DFT results

At the r²SCAN+D3(BJ) level, a (110)-oriented surface of tetragonal TiRu<sub>3</sub>Al<sub>2</sub> (P4/mmm) (8.5 Å film) shows an E<sub>vac</sub> − E<sub>F</sub> of 4.61 eV.
At the DFT-LDA level, a (001)-oriented film of La<sub>3</sub>RhSe<sub>2</sub> (about 9 Å thick (on the ordered crystal's own axes), with S for the outermost Se) shows an E<sub>vac</sub> − E<sub>F</sub> of 2.76 eV.
According to r2SCAN meta-GGA, a (10-10)-oriented surface of hexagonal Sc<sub>2</sub>RhGa<sub>3</sub> (P6<sub>3</sub>/mmc) (4.5 Å film) has an E<sub>vac</sub> − E<sub>F</sub> of 3.45 eV.
At the HSE03 level, the (010) surface of Ag2H2F5 (Immm) (4.8 Å film) (remark: doubtful) shows an E<sub>vac</sub> − E<sub>F</sub> of 7.99 eV.
According to vdW-DF2, the (0001) surface of Ca2Mg4Zn (R-3m) (14.8 Å film) has an E<sub>vac</sub> − E<sub>F</sub> of 3.80 eV.
According to HSE06 hybrid DFT, the (10-10) surface of IrRh2CoAl4 (R-3m) (3.6 Å film) has an E<sub>vac</sub> − E<sub>F</sub> of 4.22 eV.
According to r2SCAN meta-GGA, a (100)-oriented surface of orthorhombic Ag<sub>4</sub>Cu (Cmcm) (4.0 Å film) has an E<sub>vac</sub> − E<sub>F</sub> of 4.45 eV.
According to r²SCAN+D3(BJ)-ATM, the (10-10) surface of ScV2B6 (P6/mmm) (18.1 Å film) has an E<sub>vac</sub> − E<sub>F</sub> of 5.49 eV.
At the HSE06 hybrid DFT level, the (100) surface of YPd2Si (Pnma) (7.3 Å film) shows an E<sub>vac</sub> − E<sub>F</sub> of 4.48 eV.
According to r²SCAN+SOC, a (101)-oriented surface of tetragonal NbIr<sub>4</sub>Al<sub>5</sub> (P4/mmm) (8.7 Å film) has an E<sub>vac</sub> − E<sub>F</sub> of 4.24 eV.
At the r2SCAN meta-GGA level, a (11-20)-oriented surface of hexagonal MgPt<sub>2</sub>Ga (P6<sub>3</sub>/mmc) (10.6 Å film) shows an E<sub>vac</sub> − E<sub>F</sub> of 4.63 eV.
At the HSE06 hybrid DFT level, a (111)-oriented surface of cubic PtGe<sub>2</sub> (platinum digermanide) (Fm-3m) (10.4 Å film) shows an E<sub>vac</sub> − E<sub>F</sub> of 4.40 eV.